Calculated properties

CuAlPBr (R3m) | rev-vdW-DF2 | energy of formation: -0.19 eV per atom
InSb | revPBE (remark: doubtful: it includes the strain energy of another functional's geometry) | energy of formation: -0.15 eV per atom [experimental value: formation enthalpy = -30.5 kJ/mol (298.15 K)]
PtNiSi (I-4m2) | AM05 (remark: doubtful: it includes the strain energy of another functional's geometry) | energy of formation: -0.61 eV per atom
AgCuZn3 (P3m1) | PET-OMAD-S (machine-learned potential) | energy of formation: 0.01 eV per atom
Hf3VN4 (Cmmm) | GGA-PBEsol | energy of formation: -1.66 eV per atom
α-PbO2-type GeO2 | GGA-PBE (remark: doubtful: it includes the strain energy of another functional's geometry) | energy of formation: -1.44 eV per atom [experimental value: GeO2 (phase not stated): formation enthalpy = -538 kJ/mol (298 K)]
SbAsP2 (P1), two-dimensional structure, 1-layer-thick film | LDA (remark: doubtful: it includes the strain energy of another functional's geometry) | energy of formation: 0.21 eV per atom
ilmenite ZnSnO3 | SevenNet-l3i5+D3(BJ) (machine-learned potential) | energy of formation: -1.59 eV per atom